Simulation summary

α-quartz silicon dioxide, Ge_Si-O_i complex, charge -2, atom: Si with 5 O at 1.67 to 1.78 Å, 1.6 Å from the defect by r2SCAN ΔSCF (remark: such values missed their lab check; the frozen core may make Si's shifts 10 to 20% too large) → ΔE_B(Si 2p) relative to the perfect crystal -3.07 eV, Si 2p BE shift due to initial-state effects, relative to the perfect lattice -2.74 eV, screening contribution to the Si 2p binding-energy shift with respect to the pristine crystal -0.33 eV
monoclinic hafnium dioxide (space group P2_1/c, monoclinic), C_O-Sr_Hf complex, charge -1, at a 3-fold site of O, C1 symmetry, atom: the defect's C, with 1 O and 2 Hf as neighbours by r2SCAN → Einstein frequency along the stiffest axis (all other atoms fixed) 793 cm-1, middle principal Einstein frequency of the atom with the rest of the lattice held fixed 566 cm-1, Einstein-oscillator wavenumber ν̃_E for one atom vibrating along its axis of smallest force constant in an otherwise rigid lattice 379 cm-1
aqueous [MoOF4(H2O)]⁻, distorted octahedral, doublet by ωB97M-V/SMD//B3LYP-D4 with no outer waters → Mo–F Wiberg bond index (min) 0.54, WBI_max(Mo–F) 0.55, Wiberg bond index between molybdenum and the oxo oxygen 1.93, Wiberg bond order between Mo and coordinated water 0.15
magnesium aluminum oxide spinel, Cr_Mg defect by DD-RSH-CAM (remark: less sure for a partly filled d or f shell; a charge may not be stable; the carriers may be the host's own; the host's gap may be too wide; this method missed its lab check) → (+4/+3) CTL above the VBM 0.15 eV, (+4/+3) CTL below the CBM 9.08 eV, (+3/+2) CTL above the VBM 0.28 eV, (+3/+2) CTL below the CBM 8.95 eV